First-principles data

When Ca2TiPt4Si3 (space group P-4m2) is calculated with r²SCAN, the interband ε2 (0.5 eV) is 64, the interband ε2 (0.75 eV) is 36, the interband ε2 (1 eV) is 21, the interband ε2 (1.25 eV) is 18, the interband ε2 (1.5 eV) is 20 and the interband ε2 (2 eV) is 17.
We ran r²SCAN on BaZn11Al (space group C2/m) and found that its interband ε2 (3 eV) is 11 and its interband ε2 (5 eV) is 3.2.
We ran r²SCAN on Mg2Rh2IrZn5 (space group P4/mbm) and found that its interband ε2 (0.5 eV) is 65, its interband ε2 (0.75 eV) is 29, its interband ε2 (1 eV) is 18, its interband ε2 (1.25 eV) is 12, its interband ε2 (1.5 eV) is 11 and its interband ε2 (2 eV) is 12.
We ran r²SCAN on Rh2Zn2Si (space group P4/mbm) and found that its interband ε2 (3 eV) is 13 and its interband ε2 (5 eV) is 9.1.